Simulation summary

compound; system; functional; remark; isotropic ²⁹Si hyperfine coupling a [MHz]; axial ²⁹Si hyperfine coupling b (A∥ = a + 2b) [MHz]
3C-silicon carbide; complex formed by a B-for-C substitution and a B-for-C substitution, 3C polytype, charge +1, spin 1/2, about Cs symmetry, nucleus: Si with 2 C at 1.83 to 1.84 Å and 2 B at 1.98 Å, 1.98 Å from the atom with the most spin; DD-PBE0 on HSE06 geometries; "probably depends on the cell's size; the isotropic part lacks core polarization"; 9.81; 2.88